Within transition-state theory on r²SCAN+rVV10, Cu(110) with a single Cu adatom (remark: this method missed its lab check on barriers) is found to have a single-path hopping rate in the second most favorable direction at 25 °C of 6.4e-11 s⁻¹, a single-path hopping rate in the second most favorable direction at 100 °C of 2.4e-06 s⁻¹, a single-path hopping rate in the second most favorable direction at 250 °C of 0.39 s⁻¹ and a single-path hopping rate in the second most favorable direction at 400 °C of 300 s⁻¹.
C_{O}-V_{O} in bixbyite In₂O₃ (space group Ia3̄, No. 206) (charge 0, C1 symmetry, local vibrational mode: the only one found about its light atoms) was studied in RPBE at r²SCAN's lattice (remark: its lab check passed, but had no case like this; the defect has a further local mode, which wasn't calculated), where its harmonic vibrational wavenumber equals 744 1/cm.
A Zn atom (bonded to 4 O; 3.88 Å from the defect) at an O vacancy (charge +2; the missing O was bonded to 1 In, 1 Ga and 1 Zn; nearest metals Zn at 2.3 Å, In at 2.6 Å, Ga at 2.7 Å, Zn at 3.2 Å and In at 3.4 Å) in amorphous InGaZnO₄ (a-InGaZnO₄) was studied in r²SCAN (remark: not checked against measurements; a learned potential made the glass; without the cell's charged background, about 0.2 eV higher per unit of positive charge; with the core hole its sign may differ), where its initial-state Zn 1s binding energy relative to the average for zinc in the defect-free film equals 0.39 eV and its change in the atom's initial-state Zn 1s binding energy on introducing the defect equals 0.12 eV.
Within ωB97M-V without VV10//ωB97X-D3(BJ), gaseous IrO(OH)2 (name: dihydroxooxoiridium) is found to have a permanent dipole moment of 1.67 D.
The reaction OH* + BuSH → SBu* + H2O (BuSH = butanethiol) on a-TiO₂ (4.1 OH/nm²) (1.46 nm² periodic slab, gas held at 10 Pa) was studied in transition-state theory on optB88-vdW//r²SCAN+rVV10 (remark: r2SCAN+rVV10 missed its lab check on sticking probabilities; one patch of a glass that a learned potential made), where its log10 of the net rate per site in s⁻¹ at 150 °C, ignoring competing reactions equals 2.6, its log10 of the net rate per site in s⁻¹ at 250 °C, ignoring competing reactions equals 2.8, its log10 of the net rate per site in s⁻¹ at 350 °C, ignoring competing reactions equals 2.7 and its log10 of the net rate per site in s⁻¹ at 450 °C, ignoring competing reactions equals 2.5.
Within r²SCAN+rVV10, the band of the C-H stretch of CH2 bonded to C and N (the higher in wavenumber of 2 such; 2 modes per cell) at the reacting site after the step Si-H* + Hf(NEtMe)4 → Si-Hf(NEtMe)3* + HNEtMe on Si(100)-(2×1), with one H on each dimer atom (1.2 nm² cell) (remark: the product may have lower forms) is found to have an average bond length for the stretching mode of 1.095 Å and a Cartesian interatomic force constant along the bond of 28.9 eV/Å².
Within PBE0-D3(BJ)//ωB97X-D3(BJ), the gas-phase dissociative ionization e⁻ + SiEt(NMe2)3 → SiEt(NMe2)2⁺ + NMe2 + 2 e⁻ (remark: not checked against measurements) is found to have a thermochemical threshold at 0 K of 9.09 eV.
Within r²SCAN+rVV10 on rev-vdW-DF2 geometries, one Li atom on free-standing pristine monolayer 1H-NbS2 (remark: this method missed its lab check; noisy, as this method makes the sheet falsely magnetic) is found to have an adsorption energy at the most stable site, relative to the isolated atom (positive = bound) of 3.67 eV and a relative energy of the permeation transition state (reference: isolated atom) of 0.98 eV.
Within transition-state theory on ωB97M-V//r²SCAN+rVV10, the reaction CH3(g) + H* → CH4(g) (abstraction by a radical) at a surface Si atom on H-covered 4H-SiC(112̄0) (A = 1.07 nm² per surface cell) (remark: r2SCAN+rVV10 missed its lab check on barriers) is found to have a common logarithm of the barrier-crossing frequency per free site, in s⁻¹, from the gas at 1 Torr and 1100 °C of 3.3, a common logarithm of the barrier-crossing frequency per free site, in s⁻¹, from the gas at 1 Torr and 1350 °C of 3.6 and a common logarithm of the barrier-crossing frequency per free site, in s⁻¹, from the gas at 1 Torr and 1600 °C of 3.8.
Within r²SCAN+rVV10, a free-standing (010) slab of monoclinic (P21/c) Hf₀.₅Zr₀.₅O₂ with 6 cation layers (hafnium planes alternating with zirconium planes, each surface carrying 1 NH in place of 1 O per 27 Å² cell) (remark: not checked against measurements) is found to have a distance between cation planes 1 and 2, counting inward from the surface (average of top and bottom faces) of 2.382 Å, a distance between cation planes 2 and 3, counting inward from the surface (average of top and bottom faces) of 2.650 Å and a distance between cation planes 3 and 4, counting inward from the surface (average of top and bottom faces) of 2.587 Å.
the gas-phase dissociative electron attachment e⁻ + AlF3(OMe2) → AlF2(OMe2) + F⁻ was studied in B2GP-PLYP-D3(BJ)//ωB97X-D3(BJ) (remark: not checked against measurements), where its thermochemical threshold at 0 K equals 3.75 eV.
An In atom (bonded to 6 O; 3.45 Å from the defect) at interstitial H (charge +1; as a hydroxyl; nearest metals In at 2.6 Å, Ga at 2.8 Å, In at 2.8 Å, Ga at 3.0 Å and Ga at 3.0 Å) in a-InGaO (In:Ga = 1:1) was studied in r²SCAN (remark: not checked against measurements; a learned potential made the glass; without the cell's charged background, about 0.2 eV higher per unit of positive charge; with the core hole its sign may differ), where its initial-state In 1s binding energy relative to the average for indium in the defect-free film equals -0.27 eV and its change in the atom's initial-state In 1s binding energy on introducing the defect equals 0.15 eV.
Within harmonic transition-state theory on r²SCAN+rVV10//rev-vdW-DF2, the step Ta(CH₃)₄Cl* + H* → Ta(CH₃)₃Cl* + CH₄* on Al₃Ta(110) with Al termination (remark: the same calculation in rev-vdW-DF2 missed its lab check on barriers; a lower path, on which other bonds change too, may exist) is found to have a log10(k_rev/s⁻¹) at 300 °C, per site at unit coverages of -7.4.
Within GGA-PBEsol, the B step (close-packed, with a triangular microfacet) on the (111) surface of Ir (space group Fm-3m) (unreconstructed, one layer high, from the vicinal (553) surface with terraces 10.2 Å wide, for the Ir atom with 11 neighbours within 3.25 Å) is found to have an outward relaxation perpendicular to the vicinal surface relative to the bulk-terminated position of 0.07 Å, an average bond length change relative to bulk of 0.1 % and a centroid of the occupied d-projected DOS with respect to EF of -3.57 eV.
the gas-phase dissociative ionization e⁻ + CHFCl → CHF + Cl⁺ + 2 e⁻ was studied in r²SCAN-D4//ωB97X-D3(BJ) (remark: not checked against measurements), where its thermochemical threshold at 0 K equals 16.80 eV.
The ligand transfer F* + Hacac → acac* + HF, which hands acac to a top Al atom (originally bonded to 2 O and 2 F) on fluorinated (0001)-oriented alpha-phase Al₂O₃, fluorine areal density 10.2×10¹⁴ cm⁻² (surface area of 1.37 nm² per cell) was studied in HSE06-D3(BJ)//r²SCAN+rVV10 (remark: not checked against measurements; the starting site has a lower form), where its pre-reaction adsorption energy, negative for a bound state equals -1.80 eV, its reaction energy from the separated reactants to the separated products equals -1.29 eV, its reaction energy before product desorption, relative to the separated reactants equals -1.70 eV and its product desorption energy equals 0.41 eV.
Within LDA on r²SCAN+rVV10 geometries, a wurtzite AlN(0001) film sandwiched between Si-terminated NiSi₂(001) electrodes under short-circuit conditions (8 cation layers thick, fluorite-structure NiSi₂ strained to match the film, single domain with abrupt interfaces) (remark: the same calculation in r2SCAN+rVV10 missed its lab check; an electrode reconstructed; includes any change in the interface's bonding) is found to have an electron barrier change ΔΦn upon polarization switching (away from the electrode minus toward it) of -0.65 eV.
the gas-phase formation of H⁻ and CCl₃CH₂ from the loosely held adduct CH₃CCl₃⁻ (parent molecule: 1,1,1-trichloroethane) was studied in ωB97M-V//ωB97X-D3(BJ) (remark: not checked against measurements), where its energy of dissociation at 0 K equals 4.46 eV.
A C atom (bonded to O and Ru, and to 2 Ru and Al of the surface; one of 3 alike) of intact adsorbed tricarbonyl(2,3-dimethylbutadiene)ruthenium on bare RuAl(110) (coverage 1.00 per nm²) was studied in r²SCAN ΔSCF on r²SCAN+rVV10 geometries (remark: not checked against measurements; at best metastable, as a reacted form is lower), where its C 1s CLS with the bare-surface work function added, vs. gaseous Ru(dmbd)(CO)₃ (C site bonded to O and Ru) equals -2.89 eV, its initial-state part of the C 1s shift (relative to C bonded to O and Ru in gaseous Ru(dmbd)(CO)3, after adding the adsorbate-free surface's work function) equals 0.22 eV and its final-state (screening) part of the C 1s shift (relative to C bonded to O and Ru in gaseous Ru(dmbd)(CO)3, after adding the adsorbate-free surface's work function) equals -3.11 eV.
Within RPBE//r²SCAN+rVV10, the etch step SF6(g) → 3 F (each on 1 Pt) + SF3 (near the surface, with no covalent bond to it), where the SF3 is held as a cation (SF6 breaking its S-F bond) on clean Pt(111) (surface area of 1.07 nm² per cell) (remark: not checked against measurements; a structure isn't fully relaxed; its electronic state is in doubt) is found to have an activation energy from the adsorbed state of 1.17 eV, an ETS relative to the separated reactants of 1.37 eV, a reverse reaction barrier of 0.94 eV and a max_(i<j) (Ej − Ei) along the reaction path of 1.37 eV.
Within HSE, the point defect Sn_{As} in AlAs (μi = μi(pure element) for every species) (remark: not checked against measurements) is found to have a ΔHf (EF = E_VBM + Eg/2) of 2.68 eV, a favoured charge state with the Fermi energy at the middle of the band gap of -1 e, an energy of formation for net charge +1 with the electron chemical potential at the VBM of 2.61 eV, an energy of formation for net charge 0 with the electron chemical potential at the VBM of 2.90 eV and an energy of formation for net charge -1 with the electron chemical potential at the VBM of 3.73 eV.
Within rev-vdW-DF2, metal–ligand bond scission in the adsorbed Ru(acac)3 precursor giving surface-bound Ru(acac)2 and acac species on Ru(101̄5) (acac: acetylacetonate) (remark: this method missed its lab check; the barrier may be too low, as DFT didn't follow the whole path; the barrier may be far too high, as the path may not begin at the reactant's lowest pose) is found to have an activation energy from the adsorbed reactant of 0.64 eV and a transition-state energy relative to the gas-phase reactant of -4.96 eV.
A gain peak (mostly the O-H stretch of hydrogen-bonded OH bonded to Si; the lower in wavenumber of 2 such) in the infrared difference spectrum (after less before, reacting groups only, field normal to the surface, 20 cm-1 line width) of the step O-SiH2I* + H2O → O-SiH2(OH)* + HI (earlier: SiH2I2 binds at O-H and loses I as HI) on α-cristobalite SiO₂(101) surface with 4.9 single silanol groups per nm² (in-plane cell area of 1.6 nm²) was studied in r²SCAN+rVV10 (remark: such values missed their lab check in r2SCAN+rVV10; the product may have lower forms), where its ω_harm equals 3440 1/cm.
An I atom (bonded to C, and to Hf of the surface) of intact adsorbed EtI on surface-hydroxylated m-HfO₂(1̄11) (2.3 OH_t and 2.3 OH_br per nm²) (coverage 0.76 × 10¹⁴ cm⁻²) was studied in PBEsol ΔSCF on r²SCAN+rVV10 geometries (remark: its lab check passed, but had no case like this), where its BE(I 3d5/2) relative to E_vac of the surface prior to adsorption (single-line experimental calibration) equals 625.99 eV.